First-principles data

We ran r2SCAN+D3(BJ)-ATM on AgAl in R-3m (remark: doubtful) and found that its electronic DOS in a window of about ±0.4 eV centered on the Fermi energy is 0.309 states/eV per atom.
We ran DFT (LDA) on ordered InSb$_{0.25}$P$_{0.75}$ in P$\bar{4}$3m, cubic (remark: doubtful: so small a gap may close between the k-points) and found that its calculated bandgap energy is 0.05 eV.
When the (101) surface of L10 MnGa in P4/mmm (13.1 Å film) is calculated with DFT (PBEsol) (remark: doubtful: it includes the strain energy of another functional's geometry), the surface energy γ is 1.67 J/m2.
When the (10$\bar{1}$0) face of C14 Os$_2$Sc (slab thickness = 8.9 Å) is calculated with DFT (r2SCAN), the work function Φ is 3.67 eV.
We ran rVV10 on an ultrathin sheet of ordered W$_{0.5}$Mo$_{0.5}$O$_3$ in Pm, monoclinic (1 ML) and found that its energy of cleavage is 0.45 J/m2.
We ran WC on the (001) face of SnZnO$_3$ in C2/m, monoclinic (slab thickness = 22.9 Å) (remark: doubtful: it includes the strain energy of another functional's geometry) and found that its surface energy γ is 0.96 J/m2.
We ran DFT (PBEsol) on ordered CuBr$_{0.25}$Cl$_{0.75}$ in P$\bar{4}$3m, cubic and found that its density is 4.729 g cm⁻³, its mean NN distance is 2.309 Å, its unit-cell parameter a is 5.368 Å, its mean interatomic distance between chlorine and its 4 nearest neighbouring atoms is 2.292 Å and its mean interatomic distance between bromine and its 4 nearest neighbouring atoms is 2.428 Å.
We ran DFT (LDA) on the (10-10) surface of NiAs-type NiBi in P63/mmc (10.7 Å film) and found that its work function Φ is 4.42 eV.
We ran DFT (PBEsol) on the (110) surface of FeAl in Pm-3m (4.0 Å film) and found that its surface energy γ is 2.08 J/m2.
When the (11$\bar{2}$0) face of Ca$_2$SbCl in P3m1, trigonal (slab thickness = 6.9 Å) is calculated with DFT (PBE) (remark: doubtful: it includes the strain energy of another functional's geometry), the surface energy γ is 0.52 J/m2.
We ran DFT (PBEsol) on the (100) face of TiZr$_2$Hf$_3$N$_6$ in C2/m, monoclinic (slab thickness = 4.7 Å) and found that its surface energy γ is 3.04 J/m2.
When the (110) face of NbNO in I4$_1$md, tetragonal (slab thickness = 9.7 Å) is calculated with DFT (PBE), the CBM depth below vacuum is 4.62 eV.